DFT results

crystal & space group & case & theory & remark & result \\
\hline
reaction IrCl3* + Si* → IrCl2* + SiCl* on Si-terminated IrSi(011) (axes b < a < c) & - & - & optB88-vdW//rev-vdW-DF2 & the same calculation in rev-vdW-DF2 missed its lab check; a bond is so stretched that an adsorbate may be little more than its pieces; the surface itself rearranges; a lower path, on which other bonds change too, may exist; the path may not begin at the reactant's pose & reaction barrier referenced to the separately adsorbed reactants 0.26 eV \\
HfZrO4 & Pc & interstitial H, polar orthorhombic phase, Hf and Zr in alternate (001) planes, charge -1, C1 symmetry, atom: the defect's H, with 1 Zr, 2 Hf and 5 O as neighbours & r²SCAN & - & on-site force constant along the stiffest axis (all other atoms fixed) 8.91 eV/Å²; second-largest eigenvalue of the single-atom Hessian (all other atoms frozen) 6.06 eV/Å²; on-site force constant along the softest direction (all other atoms fixed) 4.16 eV/Å²; ΔZPE (H − D, harmonic approximation) 70 meV \\
amorphous In-Ga-Zn oxide (In:Ga:Zn = 1:1:4) & - & O atom (bonded to 1 In, 1 Ga and 2 Zn; 3.49 Å from the defect) at interstitial H (charge +1; as a hydroxyl; nearest metals Zn at 2.5 Å, In at 2.6 Å, Ga at 2.7 Å, In at 2.8 Å and Zn at 2.9 Å) & r²SCAN & such values missed their lab check; a learned potential made the glass & ¹⁷O quadrupole coupling C_Q (eQV_zz/h) 2.48 MHz; asymmetry parameter of the nuclear quadrupole interaction 0.23 \\
η2-AlCu & C2/m & r2SCAN structure, axes b < c < a & r²SCAN & - & ρ_0λ from the directionally averaged conductivity in the constant-mean-free-path approximation 12.2 ×10⁻¹⁶ Ω m² \\
NH(ads) on the mixed Sc–Si termination of ScSi(010) (unit cell edges c < a < b) & - & - & rev-vdW-DF2 & this method missed its lab check; the program warned about an electronic state & formation energy relative to NH3(g) and H2(g) -0.46 eV \\
clean ruthenium (0001) surface & - & reaction MoF6 → MoF5* + F*, 1.01 nm² cell & rev-vdW-DF2//r2SCAN+rVV10 & not checked against measurements & energy change from isolated reactants to adsorbed products, surface annealed -2.03 eV \\
D022 Ni3V & I4/mmm & - & PBEsol + Boltzmann transport with electron-phonon scattering & the same calculation in r2SCAN missed its lab check on Hall coefficients for a constant mean free path & ordinary R_H at 295 K (H ∥ a, low-field limit, negative if electron-like) 1.89 ×10⁻¹⁰ m³/C; ordinary Hall resistivity per unit field ρ_H/B at 295 K for weak B along c (negative for electron-like conduction) 2.46 ×10⁻¹⁰ m³/C; ordinary R_H at 295 K (low-field limit, directional average, negative if electron-like) 2.08 ×10⁻¹⁰ m³/C; 295 K Hall mobility calculated from directional means (phonon scattering only) 15 cm²/(V s) \\
gaseous CFI3 & - & name: fluorotriiodomethane & ωB97M-V//ωB97X-D3(BJ) & - & contribution of iodine 5p atomic orbitals to the molecular orbital holding the excess electron in the relaxed anion 64 %; contribution of carbon 2s atomic orbitals to the molecular orbital holding the excess electron in the relaxed anion 24 %; contribution of carbon 2p atomic orbitals to the molecular orbital holding the excess electron in the relaxed anion 6 %; r_rms of the extra electron's orbital in the relaxed anion 2.6 angstrom \\
a-InGaO (In:Ga = 3:1) & - & In atom (bonded to 6 O; 2.95 Å from the defect) at an O vacancy holding two H (charge +2; as one H on metal and a hydroxyl; the missing O was bonded to 1 In and 2 Ga; nearest metals Ga at 1.7 Å, Ga at 2.2 Å, In at 2.4 Å, In at 3.2 Å and Ga at 3.4 Å) & r²SCAN & not checked against measurements; a learned potential made the glass; includes a lasting rearrangement of the glass; without the cell's charged background, about 0.2 eV higher per unit of positive charge; with the core hole its sign may differ & initial-state contribution to the In 1s binding energy shift from the average over In atoms in the defect-free film 0.32 eV; In 1s binding energy shift in the initial-state approximation, relative to the same atom without the defect 0.06 eV \\
a-InGaO (In:Ga = 1:1) & - & H atom (neighbours In at 1.77 Å (which has 4 O), In at 1.91 Å (5 O); nearest O at 2.34 and 2.67 Å) at an O vacancy holding one H (charge 0; as H on metal; the missing O was bonded to 3 In and 1 Ga; nearest metals In at 1.6 Å, Ga at 2.2 Å, In at 2.3 Å, In at 3.3 Å and Ga at 3.6 Å) & r²SCAN & not checked against measurements; a learned potential made the glass; this form is never the stable one in HSE06 & isotropic hyperfine constant A_iso of ¹H 14.6 MHz; principal hyperfine parameter A_ii of ¹H (smallest in magnitude) 13.1 MHz; middle eigenvalue of the ¹H hyperfine matrix (ordered by magnitude) 13.7 MHz; principal ¹H hyperfine coupling constant of greatest magnitude 16.9 MHz \\
CH3C(CH)CH3* → CH3C(C)CH3* + H* on the Si-terminated TaSi2(10-12) surface & - & - & optB88-vdW//rev-vdW-DF2 & the same calculation in rev-vdW-DF2 missed its lab check & activation barrier relative to the adsorbed reactant 0.98 eV \\
atomic O adsorbed on hydroxylated monoclinic HfO2(-111), with 2.3 terminal OH and 2.3 bridging OH per nm² & - & coverage 0.76 per nm² & r2SCAN+rVV10 & - & surface distortion energy 0.56 eV; adsorbate-slab interaction energy, excluding deformation energies -3.17 eV; adsorption energy contribution from nonlocal vdW correlation -0.11 eV; ΔZPE of adsorption 0.09 eV; largest harmonic wavenumber of the adsorbed species 907 cm⁻¹ \\
gas-phase dissociation ZnEt2(OMe2) → ZnEt(OMe2) + C2H5 & - & - & r2SCAN-D4//ωB97X-D3(BJ) & not checked against measurements & bond dissociation energy D_0 2.64 eV \\
beta-Si3N4 & - & chromium dopant on a silicon site, charge +1, spin 1/2, about Cs symmetry, nucleus: Cr with 4 N at 1.77 to 1.79 Å, part of the defect and with the most spin & PBEsol on HSE06 geometries & not checked against measurements & eQV_zz/h at the ⁵³Cr nucleus 17.0 MHz \\
P42/nmc-phase ZrO2 whose cation sites are 6.25% Al and whose O sites are 1.56% vacant, the vacancies compensating the dopant & - & clamped to the polar phase's (001) plane at -3% biaxial strain, in its own lowest orientation, one quasi-random Zr30Al2O63 cell & r2SCAN+rVV10 & this method missed its lab check & mean static k value at fixed strain 35.4; static relative permittivity perpendicular to the film (constant strain, fourfold axis normal to the film) 18.5; smallest principal component of the clamped static dielectric tensor 18.4; intermediate principal static dielectric constant at constant strain 37.5; largest principal static dielectric constant at fixed strain 50.2 \\
gas-phase reaction SiCl3OC(CH3)(CHC(CH3)(O)) → CH3C(O)CHCCH2 + SiCl3OH & - & - & ωB97M-V//PBE0-D3(BJ) & this method missed its lab check on main-group barriers & one-step enthalpy of activation, 298 K 309.1 kJ mol⁻¹ \\